First-principles data

* monoclinic hafnium(IV) oxide in P21/c, interstitial O, net spin moment: 0 μB for charge 0, 1 μB for charge -1: r2SCAN meta-GGA (remark: a lower electronic state was found; one charge is never the lowest (negative U); one vibration describes it poorly; the host also self-traps holes; such barriers missed their lab check, and real ones can be far lower) classical capture barrier from the configuration-coordinate curves (hole capture at charge -1) 0.03 eV
* 4H-SiC in P63mc, Pd on Si's site, on the hexagonal site of Si, net spin 2 μB at charge 0 and 3 μB at charge -1: HSE06 hybrid DFT (remark: such barriers missed their lab check, and real ones can be far lower) classical capture barrier from the configuration-coordinate curves (electron capture at charge 0) 1.40 eV, Marcus capture barrier (electron capture at charge 0) 1.62 eV, Marcus capture barrier (hole capture at charge -1) 1.30 eV
* monoclinic zirconium(IV) oxide in P21/c, Co replacing Zr, net spin moment: 4 μB for charge -1, 3 μB for charge -2: r2SCAN meta-GGA (remark: from an extrapolated curve; such barriers missed their lab check, and real ones can be far lower) classical capture barrier from the configuration-coordinate curves (electron capture at charge -1) 0.75 eV
* beta-trisilicon tetranitride in P63/m, nitrogen–silicon divacancy, N site with 3 Si ligands, mean bond length 1.73 Å, net spin moment 2 μB when the charge is +1 and 1 μB when it is 0: HSE06 hybrid DFT (remark: from an extrapolated curve; such barriers missed their lab check, and real ones can be far lower) classical capture barrier from the configuration-coordinate curves (hole capture at charge 0) 0.04 eV
* alpha-quartz silicon(IV) oxide in P3221, B replacing Si neighboring a missing O atom, net spin moment: 1 μB for charge 0, 0 μB for charge -1: DD-r2SCAN (remark: the pair isn't bound at some charges; one vibration describes it poorly; such barriers missed their lab check, and real ones can be far lower) classical capture barrier from the configuration-coordinate curves (electron capture at charge 0) 0.96 eV, Marcus capture barrier (electron capture at charge 0) 0.05 eV
* β-Ga2O3 in C2/m, Mn on Ga's site, on the Ga site with 6 O neighbours at a mean 2.00 Å, net spin 3 μB at charge +1 and 4 μB at charge 0: HISS (remark: from an extrapolated curve; such barriers missed their lab check, and real ones can be far lower) classical capture barrier from the configuration-coordinate curves (electron capture at charge +1) 0.53 eV
* zinc monoxide, Li replacing Zn, net spin moment: 1 μB for charge 0, 0 μB for charge -1: HSE06 hybrid DFT (remark: this level is far from its measurements; from an extrapolated curve; such barriers missed their lab check, and real ones can be far lower) classical capture barrier from the configuration-coordinate curves (hole capture at charge -1) 0.06 eV
* zinc-blende SiGe in F-43m, Nb on Si's site, an ordered alloy, net spin 1 μB at charge 0 and 2 μB at charge -1: HSE06 hybrid DFT (remark: from an extrapolated curve; such barriers missed their lab check, and real ones can be far lower) classical capture barrier from the configuration-coordinate curves (hole capture at charge -1) 1.51 eV
* gallium mononitride, Au replacing Ga, net spin moment: 3 μB for charge +1, 2 μB for charge 0: DD-r2SCAN (remark: such barriers missed their lab check, and real ones can be far lower) classical capture barrier from the configuration-coordinate curves (hole capture at charge 0) 0.20 eV, Marcus capture barrier (hole capture at charge 0) 0.22 eV
* InGaZnO4 in P2/m, interstitial F, with its cations ordered, net spin 3 μB at charge +2 and 2 μB at charge +1, in a metastable form at charge +1: HISS (remark: the same atoms are lower as another defect; such barriers missed their lab check, and real ones can be far lower) classical capture barrier from the configuration-coordinate curves (hole capture at charge +1) 0.13 eV
* zircon-type hafnium(IV) silicate, missing Si atom, net spin moment: 2 μB for charge 0, 1 μB for charge -1: r2SCAN meta-GGA (remark: the same atoms are lower as another defect; from an extrapolated curve; such barriers missed their lab check, and real ones can be far lower) classical capture barrier from the configuration-coordinate curves (electron capture at charge 0) 1.45 eV, classical capture barrier from the configuration-coordinate curves (hole capture at charge -1) 0.10 eV
* elemental silicon, substitutional Y, net spin moment: 0 μB for charge +1, 1 μB for charge 0: HSE06 hybrid DFT (remark: such barriers missed their lab check, and real ones can be far lower) classical capture barrier from the configuration-coordinate curves (hole capture at charge 0) 0.00 eV, Marcus capture barrier (hole capture at charge 0) 0.00 eV